Simulation summary

When the (100) surface of CdTe (Pbca) (7.8 Å film) is calculated with HSE, the computed band gap Eg is 1.77 eV. In the lab, bulk CdTe (phase not stated) shows a band gap of 1.5 eV (bulk crystal). We ran r²SCAN on the (100) surface of BaAg2Ge2 (I4/mmm) (9.1 Å film) and found that its computed band gap Eg is 0.00 eV. We ran HSE03 on AgCu₇ (P4/mmm, no. 123) and found that its computed band gap Eg is 0.00 eV. We ran GGA-PBEsol on Mg₄Sc₄CoNi (Cmmm, no. 65) and found that its computed band gap Eg is 0.00 eV. We ran HSE on the (110) surface plane of RbCrCl₃ (C2/c, no. 15) (12.0 Å thick film) (remark: not the ground state) and found that its computed band gap Eg is 3.34 eV. We ran HSE on Pd₂Bi (Cmc2₁, no. 36) and found that its computed band gap Eg is 0.00 eV. When Pd2Bi (B8_1, P63/mmc) is measured, the band gap is 0 eV (a metal, no gap). We ran HSE03+SOC on the (10-10) surface of BaAg2Al (P63/mmc) (4.0 Å film) and found that its computed band gap Eg is 0.00 eV. We ran TM on the (110) surface plane of InGaAlSb₃ (Amm2, no. 38) (8.2 Å thick film) and found that its computed band gap Eg is 0.00 eV. When the (110) surface plane of MgTaIrZn (F4̄3m, no. 216) (13.3 Å thick film) is calculated with HSE, the computed band gap Eg is 0.00 eV. When a (010) film of TlCdSb (≈10 Å thick, Tl → Hg substitution at the outermost Tl sites) is calculated with vdW-DF-C09, the computed band gap Eg is 0.00 eV. We ran LC-ωPBE on NaTeAsO₅ (P1̄, no. 2) and found that its computed band gap Eg is 9.79 eV. We ran HSEsol on the (112̄0) surface plane of V₂CGe (P6₃/mmc, no. 194) (7.4 Å thick film) and found that its computed band gap Eg is 0.00 eV. In the lab, bulk V2CGe (MAX phase, P63/mmc) shows a band gap of 0 eV (a metal, no gap). When the (001) surface of TbNiAl2 (Cmcm) (10.3 Å film) is calculated with GGA-PBEsol, the computed band gap Eg is 0.00 eV. We ran r2SCAN+rVV10 on the (11-20) surface of θ-TaN (P-6m2) (7.3 Å film) and found that its computed band gap Eg is 0.00 eV. Experiment gives bulk TaN (ε, hexagonal, P-62m) a band gap of 0 eV (a metal, no gap). When Hf₂V₂C₃N (C2/m, no. 12) is calculated with HISS+SOC, the computed band gap Eg is 0.00 eV. We ran GGA-PBEsol on the (110) surface plane of LaNb₂O₆ (C2/m, no. 12) (7.3 Å thick film) and found that its computed band gap Eg is 0.77 eV.